First-principles data

RPBE//r2SCAN+rVV10 run on CuCl surface with (110) orientation, ligand transfer Cl* + Si(CH3)3(NMe2) → NMe2* + SiCl(CH3)3, which hands NMe2 to a top Cu atom (originally bonded to 3 Cl), 1.60 nm² slab cell (remark: r2SCAN+rVV10 missed its lab check on barriers; the whole slab distorted, so it may not be the real surface) finished: activation energy E_a, referenced to the adsorbed state = 2.11 eV, E_TS relative to the separated reactants = 2.58 eV, activation energy of the reverse reaction, measured from the adsorbed products = 1.37 eV
rev-vdW-DF2 run on 2×1-reconstructed (100) face of silicon with one hydrogen atom chemisorbed on every dimer atom, band of the skeletal bend at CH bonded to two C and Hf (mixed with the bend of CH bonded to two C and Hf; the highest in wavenumber of 3 such; 2 modes per cell) at the reacting site after the step Si-H* + Hf(MeCp)2Me(OMe) → Si-Hf(MeCp)2(OMe)* + CH4, 1.2 nm² per periodic cell (remark: the product may have lower forms) finished: mean harmonic wavenumber weighted by IR intensity = 837 cm⁻¹
DFT-r2SCAN run on β-Si3N4, silicon-site vacancy neighboring an interstitial hydrogen atom, spin magnetic moments of 1 and 0 μB in charge states 0 and -1, respectively (remark: from an extrapolated curve; such values missed their lab check) finished: energy released on relaxing charge state 0 from the equilibrium geometry of charge state -1 to its own = 0.56 eV, HR factor, q = 0, starting at the q = -1 geometry = 7.4
r2SCAN ΔSCF run on m-ZrO2, substitutional chromium impurity at the zirconium site, charge +2, atom: O with 1 Cr at 1.74 Å and 3 Zr at 2.39 to 2.86 Å, 1.7 Å from the defect (remark: such values missed their lab check; metastable, as the same atoms form a lower defect; the ground state's spin is unsure; less sure, as charge may have moved towards the hole) finished: oxygen 1s core-electron binding energy minus its value at the same site in the defect-free lattice = 0.75 eV, O 1s core-level binding energy shift relative to the average over O sites in the perfect crystal = 0.97 eV, core-hole screening component of the oxygen 1s XPS chemical shift vs. the same crystallographic site in the defect-free crystal = -1.03 eV